First-principles data

Crystal  Space group  Case  Theory  Result
KCoF4 (potassium cobalt fluoride)  Cmcm, orthorhombic  kelvin: 600  PBEsol+DMFT on the frontier bands at 600 K, paramagnetic  paramagnetic DMFT energy gap in a low-energy model of the frontier bands 4.2 eV; paramagnetic-state persistent on-site moment (one Cartesian component) from dynamical mean-field theory on the frontier bands 4 Bohr magnetons; z component of the instantaneous local moment in frontier-band DMFT 3.99 Bohr magnetons
RbTiF4 (rubidium titanium fluoride)  Cmcm, orthorhombic  kelvin: 600  PBEsol+DMFT on the frontier bands at 600 K, paramagnetic  paramagnetic DMFT energy gap in a low-energy model of the frontier bands 6.5 eV; paramagnetic-state persistent on-site moment (one Cartesian component) from dynamical mean-field theory on the frontier bands 1 Bohr magnetons; z component of the instantaneous local moment in frontier-band DMFT 1 Bohr magnetons
BaVO3  Pm-3m  kelvin: 600  PBEsol+DMFT on the frontier bands at 600 K, paramagnetic  paramagnetic DMFT energy gap in a low-energy model of the frontier bands 0.0 eV; effective mass enhancement m*/m_b (DFT+DMFT, frontier-band model) 1.9; frontier-band DFT+DMFT Sommerfeld constant per formula unit 7.9 mJ/(mol K²); paramagnetic-state persistent on-site moment (one Cartesian component) from dynamical mean-field theory on the frontier bands 0.4 Bohr magnetons; z component of the instantaneous local moment in frontier-band DMFT 1.02 Bohr magnetons
Mg3NiO4 (magnesium nickel oxide)  Pm-3m, cubic  bands: r2scan, kelvin: 600  r2SCAN+DMFT on the frontier bands at 600 K, paramagnetic  paramagnetic DMFT energy gap in a low-energy model of the frontier bands 5.6 eV; paramagnetic-state persistent on-site moment (one Cartesian component) from dynamical mean-field theory on the frontier bands 2 Bohr magnetons; z component of the instantaneous local moment in frontier-band DMFT 1.99 Bohr magnetons
Li4CoTiO6 (lithium cobalt titanium oxide)  P2/m, monoclinic  bands: r2scan, kelvin: 600  r2SCAN+DMFT on the frontier bands at 600 K, paramagnetic  paramagnetic DMFT energy gap in a low-energy model of the frontier bands 1.2 eV; paramagnetic-state persistent on-site moment (one Cartesian component) from dynamical mean-field theory on the frontier bands 1 Bohr magnetons
KMnO2 (potassium manganese oxide)  C2/m, monoclinic  bands: r2scan, kelvin: 600  r2SCAN+DMFT on the frontier bands at 600 K, paramagnetic  paramagnetic DMFT energy gap in a low-energy model of the frontier bands 5.6 eV; paramagnetic-state persistent on-site moment (one Cartesian component) from dynamical mean-field theory on the frontier bands 4 Bohr magnetons; z component of the instantaneous local moment in frontier-band DMFT 3.99 Bohr magnetons
spinel LiTi2O4  -  bands: r2scan, kelvin: 600  r2SCAN+DMFT on the frontier bands at 600 K, paramagnetic  paramagnetic DMFT energy gap in a low-energy model of the frontier bands 0.0 eV; effective mass enhancement m*/m_b (DFT+DMFT, frontier-band model) 1.5; paramagnetic-state persistent on-site moment (one Cartesian component) from dynamical mean-field theory on the frontier bands 0.2 Bohr magnetons; z component of the instantaneous local moment in frontier-band DMFT 0.70 Bohr magnetons
RbAgF5  P21  kelvin: 600  PBEsol+DMFT on the frontier bands at 600 K, paramagnetic  paramagnetic DMFT energy gap in a low-energy model of the frontier bands 3.8 eV; paramagnetic-state persistent on-site moment (one Cartesian component) from dynamical mean-field theory on the frontier bands 1 Bohr magnetons; z component of the instantaneous local moment in frontier-band DMFT 1 Bohr magnetons
Ba2VO4 (barium vanadium oxide)  I4/mmm, tetragonal  kelvin: 600  PBEsol+DMFT on the frontier bands at 600 K, paramagnetic  paramagnetic DMFT energy gap in a low-energy model of the frontier bands 1.5 eV; paramagnetic-state persistent on-site moment (one Cartesian component) from dynamical mean-field theory on the frontier bands 1 Bohr magnetons; z component of the instantaneous local moment in frontier-band DMFT 0.99 Bohr magnetons
KTcF6  R-3  kelvin: 600  PBEsol+DMFT on the frontier bands at 600 K, paramagnetic  paramagnetic DMFT energy gap in a low-energy model of the frontier bands 5.6 eV; paramagnetic-state persistent on-site moment (one Cartesian component) from dynamical mean-field theory on the frontier bands 2 Bohr magnetons; z component of the instantaneous local moment in frontier-band DMFT 2 Bohr magnetons
KRuO3 (potassium ruthenium oxide)  R-3, rhombohedral  u: 3.0, j: 0.25, kelvin: 600  PBEsol+DMFT on the frontier bands at 600 K with U = 3 eV and J = 0.25 eV, paramagnetic  paramagnetic DMFT energy gap in a low-energy model of the frontier bands 1.3 eV; paramagnetic-state persistent on-site moment (one Cartesian component) from dynamical mean-field theory on the frontier bands 2.9 Bohr magnetons; z component of the instantaneous local moment in frontier-band DMFT 2.9 Bohr magnetons
BaSrVO4 (barium strontium vanadium oxide)  P4/nmm, tetragonal  bands: r2scan, kelvin: 600  r2SCAN+DMFT on the frontier bands at 600 K, paramagnetic  paramagnetic DMFT energy gap in a low-energy model of the frontier bands 1.8 eV; paramagnetic-state persistent on-site moment (one Cartesian component) from dynamical mean-field theory on the frontier bands 1 Bohr magnetons